Calculated properties

compound; space group; system; method; remark; result
monoclinic ZnAu2F8; P2_1/c, No. 14; V(Zn) defect; r2SCAN with HSE06 band edges; further charges may be stable; "(−1/−2) charge transition level above the VBM 2.50 eV; (−1/−2) charge transition level below the CBM 1.42 eV"
triclinic ordered Hf0.5Zr0.5O2; P-1, No. 2; H(i) defect; r2SCAN with HSE06 band edges; -; "(+1/−1) charge transition level above the VBM 3.89 eV; (+1/−1) charge transition level below the CBM 1.49 eV"
cubic La3Au3Bi4; I-43d, No. 220; Zr(La) defect; hybrid DFT (HSE06); -; "(+1/0) charge transition level above the VBM 0.77 eV; (+1/0) charge transition level below the CBM 0.00 eV"
ferroelectric LiNbO3; R3c; interstitial Li; hybrid DFT (HSE06); further charges may be stable; "(+1/0) charge transition level above the VBM 4.42 eV; (+1/0) charge transition level below the CBM 0.70 eV"
rocksalt PbTe; -; Pb(i) defect; r2SCAN+rVV10 with HSE06 band edges; further charges may be stable; "(+2/0) charge transition level above the VBM 0.99 eV; (+2/0) charge transition level below the CBM 0.16 eV"
monoclinic Ca4Ta2O9; P2_1/c, No. 14; W(Ta) defect, 4e site (0.33, 0.51, 0.16); hybrid DFT (HSE06); -; "(+1/0) charge transition level above the VBM 3.97 eV; (+1/0) charge transition level below the CBM 1.61 eV; (0/−1) charge transition level above the VBM 4.60 eV; (0/−1) charge transition level below the CBM 0.98 eV; (−1/−2) charge transition level above the VBM 5.10 eV; (−1/−2) charge transition level below the CBM 0.48 eV"
monoclinic RbHSO4; Pc, No. 7; Rb(i) defect; hybrid DFT (HSE06); further charges may be stable; "(+1/0) charge transition level above the VBM 6.16 eV; (+1/0) charge transition level below the CBM 1.20 eV"
trigonal CuScS2; P3m1, No. 156; Cu(Sc) defect; r2SCAN with HSE06 band edges; further charges may be stable; "(−1/−2) charge transition level above the VBM 0.35 eV; (−1/−2) charge transition level below the CBM 1.54 eV"